Formula; Symmetry; System; Functional; Remark; Result
Ni2LaB2C; I4/mmm; -; DFT-r2SCAN; -; volume per atom 11.6 A^3/atom
RhYCa3O6; R-3c; -; DFT-r2SCAN; -; "√⟨u²⟩ per Cartesian component for Ca at 298 K 0.081 Å; √⟨u²⟩ per Cartesian component for Y at 298 K 0.067 Å; √⟨u²⟩ per Cartesian component for Rh at 298 K 0.057 Å; √⟨u²⟩ per Cartesian component for O at 298 K 0.087 Å"
ScCuSrSeS2; Cmcm; -; r²SCAN with spin–orbit coupling; The undoped crystal's own electrons and holes change the coefficient by 10 μV/K or more up to 10¹⁸ per cm³ at 900 K, and the second set's often at heavier doping and lower temperature too. Those values hang on the gap, and on giving electrons and holes the same relaxation time. r2SCAN usually makes a gap too narrow. HSE06 gives these bands a gap of 1.68 eV; "electrical conductivity per relaxation time σ/τ of the undoped material at 600 K 0.00023 ×10¹⁸ per Ω m s; electrical conductivity per relaxation time σ/τ of the undoped material at 900 K 0.013 ×10¹⁸ per Ω m s"
MoW2Se2S4; P-6m2; -; r²SCAN+rVV10; -; "E_above_hull 20 meV atom⁻¹; cohesive energy of the solid 5.34 eV per atom; theoretical density 7.10 g/cm³; formation enthalpy with spin-orbit coupling -0.825 eV per atom"
CrSrAsO6; P312; at 300 K; r²SCAN+U; -; "phonon frequency below which 50% of the heat is carried for a grain size of 100 nm 77 cm⁻¹; phonon frequency below which 90% of the heat is carried for a grain size of 100 nm 210 cm⁻¹"
CuLiO2; C2/m; -; DFT-HSE06; -; "high-frequency dielectric constant 5.49; RI 2.34; birefringence Δn 1.291; normal-incidence reflectance below the band gap 0.161; electronic polarizability 5.32 Å³ per formula unit"
KRuO4; I41/a; -; DFT-HSE06; -; "high-frequency dielectric constant 2.83; RI 1.68; birefringence Δn 0.029; normal-incidence reflectance below the band gap 0.065; electronic polarizability 9.12 Å³ per formula unit"
ScBiO3; R3c; holes; r²SCAN with spin–orbit coupling; -; "Seebeck coefficient α for a doping density of 1e+18/cm³ at 900 K 887 μV K⁻¹; Seebeck coefficient α for a doping density of 1e+19/cm³ at 900 K 688 μV K⁻¹; Seebeck coefficient α for a doping density of 1e+20/cm³ at 900 K 490 μV K⁻¹; Seebeck coefficient α for a doping density of 1e+21/cm³ at 900 K 290 μV K⁻¹"